First-principles data

Formula	Symmetry	System	Functional	Remark	Result
protolytic elimination of HCl from RhCl3 + HBr to form RhBrCl2 in the gas phase	-	-	PW6B95-D3(BJ)//ωB97X-D3(BJ)	the same calculation in ωB97M-V missed its lab check on transition metals' reaction enthalpies; a ground state's spin is unsure	molar reaction enthalpy ΔrH at T = 298 K -26.3 kJ mol⁻¹
clean (100) facet of the cubic polymorph of TaN (distorted structure)	-	surface Ta atom (bonded to 5 N, and to N of the adsorbate; 0.6 Å below the adsorbate-free surface's top heavy atom; one of 2 alike) beside intact adsorbed SiH(NMe2)3, coverage 0.65 per nm²	RPBE ΔSCF on r²SCAN+rVV10 geometries	its lab check passed, but had no case like this; the thin slab distorts; the surface is metastable, as it has a lower form; the slab is probably too thin, so it may be 0.4 eV off; its calibration, in a metal, may not carry over	EB(Ta 4f7/2) (EF = 0, calibrated to one experimental line) 23.66 eV
hexagonal tantalum disilicide (TaSi2)	P6222	Be diffusion by exchange with a vacancy, on Si's site, paired with a vacancy of Si	r2SCAN	not checked against measurements	impurity–vacancy binding energy (positive if attractive) -0.09 eV
the reactant complex of the gas-phase reaction Hf(CH3O)3Cp + Si(OH)3(Si(OH)3) → Hf(Si(OH)3)(CH3O)2Cp + Si(OH)3(OCH3)	-	singlet; second reactant: a molecular model of an oxygen vacancy, which is an Si-Si bond; surface modeled: silica	r²SCAN-D4//ωB97X-D3(BJ)	not checked against measurements	enthalpy change from the free reactants at 298 K -73.1 kJ mol⁻¹
4H-silicon carbide	-	vanadium replacing Si adjacent to As replacing Si, in its lowest form at each charge	DD-r²SCAN	not checked against measurements	(0/+) donor level above the valence band 1.64 eV; d(ET − EV)/dp, +1/0 level 14 meV/GPa; d(EC − ET)/dp, +1/0 level -11 meV/GPa
orthorhombic dinickel silicide (Ni2Si)	Pnma	B at a vacancy trap on the Ni sublattice, the lowest of the inequivalent Ni sites, B next to 8 Ni, one Si atom moved from its own site to a site of Ni, including the vacancy's formation, B taken from α-rhombohedral B, removed Ni referred to the pure element	RPBE on rescaled r²SCAN geometries	not checked against measurements	solution energy without ZPE correction 2.58 eV
aqueous-phase reaction of [Pb(H2PO4)(H2O)4]⁺ with H2PO4⁻ giving [Pb(H2PO4)2(H2O)3] + H2O	-	ligand, in any protonation state: phosphate	ωB97M-V/SMD//B3LYP-D4 with 12 explicit outer waters	this method missed its lab check; the method's mean absolute error on like measurements is 2.5 log units	decadic logarithm of the complexation constant at 25 °C 2.5; standard-state reaction Gibbs free energy (25 °C) -14.4 kJ mol⁻¹
Br-covered RuAl(110) (1.0 Br/nm² on the terrace)	-	etch step *RuBr + *Br → RuBr2(g) (the Ru is an adatom, and takes Br from the terrace), 1.00 nm² cell	r²SCAN+rVV10	not checked against measurements; its electronic state is in doubt; r2SCAN+rVV10's magnetism here may be an artefact	reaction energy with the products still adsorbed 0.22 eV
pristine (1-102) face of the α polymorph of Al2O3	-	ordered monolayer of the amine C6H7N (R-NH2 → RNH2*, R = phenyl), 4.11 molecules per nm², 2 per cell	rev-vdW-DF2	this kind of calculation missed its lab check	coating thickness t (highest atom of the surface before coating to highest atom of the monolayer, H ignored) 4.9 Å
amorphous Ga-Zn oxide (Ga:Zn = 1:2)	-	11 O atoms (those within 4 Å of the defect) at an O vacancy (charge +2; the missing O was bonded to 3 Zn; nearest metals Zn at 1.8 Å, Zn at 1.9 Å, Ga at 3.0 Å, Ga at 3.1 Å and Ga at 3.2 Å)	r2SCAN	not checked against measurements; a learned potential made the glass; includes a lasting rearrangement of the glass; without the cell's charged background, about 0.2 eV higher per unit of positive charge	average initial-state O 1s core-level binding energy shift relative to the same atoms in the defect-free structure 0.33 eV
HfSSe/HfSe2 heterobilayer (HfSSe on top, ordered Se-Hf-S from the bottom) at the midpoint between the AbC AcB and AbC BaC stackings	-	sites lettered from the bottom, anions in capitals, strained to a common lattice	optB86b-vdW	not checked against measurements; sensitive to the choice of valence shells	stacking energy ΔE_stack relative to the AbC AcB registry 14.24 meV per unit cell; vdW gap d_vdW (atomic plane to atomic plane) 3.206 Å
clean (10-10)-oriented GaN surface	-	N atom (in H3N2; bonded to 2 H and N, and to Ga of the surface; donating an H bond to N) of the adsorbed product of the step N2H4 → NHNH2* + H* (N2H4 dissociates at a bond to H), coverage 1.01 per nm²	r²SCAN ΔSCF on r²SCAN+rVV10 geometries	its lab check passed, but had no case like this; the product may have lower forms	N 1s binding energy (referenced to the vacuum level of the adsorbate-free surface, calibrated to one measured line) 405.69 eV; EB(N 1s) − EB(substrate N 1s) 3.90 eV; N 1s core-level shift excluding final-state screening, relative to the same line of the substrate 2.42 eV; N 1s final-state shift vs. the substrate line 1.48 eV